Calculated properties

formula; system; theory; remark; O K-edge onset energy (σ = 0.25 Mb) [eV]; intensity-weighted mean energy of the O K-edge absorption (528–548 eV) [eV]; 1st peak energy in O K-XANES (of 2 peaks) [eV]; O K-edge absorption peak energy (2nd of 2 peaks) [eV]
amorphous InGaZnO4; "O atom (of a hydroxyl; neighbours Zn at 2.04 Å (which has 4 O), Zn at 2.09 Å (5 O), In at 2.15 Å (6 O); H at 0.987 Å; 0.99 Å from the defect) at interstitial H (charge +1; as a hydroxyl; nearest metals Zn at 2.4 Å, Zn at 2.5 Å, Zn at 2.6 Å, In at 2.7 Å and Zn at 2.9 Å), 1 eV broadening, energy scale calibrated to ZnO's measured peak"; LAK with a full core hole on r²SCAN geometries; "such values missed their lab check; a learned potential made the glass; includes a lasting rearrangement of the glass"; 533.81; 539.46; 536.6; 539.0